## Au5MgAs [P4/mmm], neutral Mg vacancy (V_Mg), calculated in a cell of 28 atoms
hybrid DFT (HSE06) results
mean density of states in a window of roughly ±0.4 eV centred on EF: 0.310 states/eV per atom

## TaAlB [C2/c], C substituting for B, 1 in 10
r²SCAN+SOC results
mean density of states in a window of roughly ±0.4 eV centred on EF: 0.306 states/eV per atom

## IrTa [Pmma]
r²SCAN+rVV10 results
mean density of states in a window of roughly ±0.4 eV centred on EF: 0.729 states/eV per atom

## Y3RhZn2 [P4/mmm]
DFT-PBEsol results
mean density of states in a window of roughly ±0.4 eV centred on EF: 0.708 states/eV per atom

## Sr6NbO8 [Fm-3m], neutral O vacancy (6-fold site), 30-atom cell
HISS results
remark: doubtful: the run may have ended in a false, metastable or unconverged electronic or spin state
mean density of states in a window of roughly ±0.4 eV centred on EF: 0.273 states/eV per atom

## In3Zn4Sr2Ge [C222], substitutional Tl on the In site (Tl_In) (4-fold site), substitution level 1/9
EV93 results
mean density of states in a window of roughly ±0.4 eV centred on EF: 0.381 states/eV per atom

## AlNb7B6 [P-1], dopants on nearby sites
hybrid DFT (HSE06) results
mean density of states in a window of roughly ±0.4 eV centred on EF: 0.215 states/eV per atom

## Mo2Ti2S5Te3 [P3m1], neutral S vacancy (V_S) (site 3 of 5), calculated in a cell of 36 atoms
r²SCAN+SOC results
mean density of states in a window of roughly ±0.4 eV centred on EF: 0.321 states/eV per atom

## PtPd8As2 [C2/m]
MVS results
mean density of states in a window of roughly ±0.4 eV centred on EF: 0.632 states/eV per atom

## Ti5P3 [P63/mcm]
HSEsol results
mean density of states in a window of roughly ±0.4 eV centred on EF: 0.620 states/eV per atom

## Sn6Ru4Sc [I-42m]
optB86b-vdW results
mean density of states in a window of roughly ±0.4 eV centred on EF: 0.598 states/eV per atom

## Ga2Nb5Sb [I4/mcm], neutral Nb vacancy (V_Nb) (4-fold site), calculated in a cell of 32 atoms
hybrid DFT (HSE06) results
mean density of states in a window of roughly ±0.4 eV centred on EF: 0.351 states/eV per atom

## Ca2Mg3Y [P4/mmm], In substituting for Mg (14-fold site), 1 in 12
AM05 results
mean density of states in a window of roughly ±0.4 eV centred on EF: 0.879 states/eV per atom

## L12 Ir3Nb
HSEsol results
mean density of states in a window of roughly ±0.4 eV centred on EF: 0.254 states/eV per atom

## FeSi [Pm-3m], substitutional In on the Si site (In_Si), substitution level 1/16
r²SCAN+SOC results
remark: doubtful: the average over energy may be far from the value at the Fermi level itself, and can even change the other way
mean density of states in a window of roughly ±0.4 eV centred on EF: 0.194 states/eV per atom

## MoHfAs [P31m], neutral interstitial O (O_i), calculated in a cell of 27 atoms
DFT (r2SCAN) results
mean density of states in a window of roughly ±0.4 eV centred on EF: 0.373 states/eV per atom

## PtAgCu8Al2 [P1], Li substituting for Ag, 1 in 4
DFT (r2SCAN) results
mean density of states in a window of roughly ±0.4 eV centred on EF: 0.267 states/eV per atom

## Ga2PdY3Mg3 [P31m], substitutional La on the Y site (La_Y), substitution level 1/9
AM05 results
mean density of states in a window of roughly ±0.4 eV centred on EF: 0.740 states/eV per atom

## L12 Ir3V, substitutional Au on the vanadium site (Au_V), substitution level 1/8
rev-vdW-DF2 results
mean density of states in a window of roughly ±0.4 eV centred on EF: 0.734 states/eV per atom

## AuYSi [P31m]
DFT-PBEsol results
mean density of states in a window of roughly ±0.4 eV centred on EF: 0.235 states/eV per atom

## Sn5Sc2Ge [Amm2]
MVS results
mean density of states in a window of roughly ±0.4 eV centred on EF: 0.315 states/eV per atom

## In5N2As3 [Cm], Si substituting for N, 1 in 6
HISS results
mean density of states in a window of roughly ±0.4 eV centred on EF: 0.157 states/eV per atom

## BiIn3Te4 [I4/mmm]
DFT-PBEsol results
mean density of states in a window of roughly ±0.4 eV centred on EF: 0.468 states/eV per atom

## Ta4Zr2C5Si [Pm], neutral interstitial N (N_i), calculated in a cell of 24 atoms
DFT (r2SCAN) results
mean density of states in a window of roughly ±0.4 eV centred on EF: 0.302 states/eV per atom

## Sn2Zn3Pt2 [P63/mmc], neutral Zn self-interstitial (Zn_i), calculated in a cell of 42 atoms
hybrid DFT (HSE06) results
mean density of states in a window of roughly ±0.4 eV centred on EF: 0.209 states/eV per atom

## NbTeS [P2/m]
vdW-DF3-opt2 results
mean density of states in a window of roughly ±0.4 eV centred on EF: 0.554 states/eV per atom

## AuCa5Si2 [Fmmm]
HSE03 results
remark: doubtful: the average over energy may be far from the value at the Fermi level itself, and can even change the other way
mean density of states in a window of roughly ±0.4 eV centred on EF: 0.465 states/eV per atom

## diamond cubic Sn, Fe on a lattice site (Fe_Sn), dopant: Fe, 12.5%
r²SCAN+SOC results
mean density of states in a window of roughly ±0.4 eV centred on EF: 0.430 states/eV per atom
total spin moment ms of the cell: 3.52 Bohr magnetons
largest single-site spin moment (m_max): 3.228 Bohr magnetons
magnitude of the largest atomic orbital magnetic moment: 0.089 Bohr magnetons

## TaMoS2Se2 [Pmc21]
HSE06+D3(BJ) results
mean density of states in a window of roughly ±0.4 eV centred on EF: 0.325 states/eV per atom

## RhZrMg2 [C2/m]
DFT (r2SCAN) results
mean density of states in a window of roughly ±0.4 eV centred on EF: 0.520 states/eV per atom

## AlCo6Ta [P-6m2], neutral Co vacancy (V_Co) (site 2 of 2), calculated in a cell of 24 atoms
r²SCAN+rVV10 results
mean density of states in a window of roughly ±0.4 eV centred on EF: 0.834 states/eV per atom
spin polarization around the Fermi energy: -54.57 %
total spin moment ms of the cell: 20.38 Bohr magnetons
largest single-site spin moment (m_max): 1.712 Bohr magnetons

## Ga5IrZr [P4/mmm], substitutional Ta on the Zr site (Ta_Zr), substitution level 1/4
DFT (r2SCAN) results
mean density of states in a window of roughly ±0.4 eV centred on EF: 0.364 states/eV per atom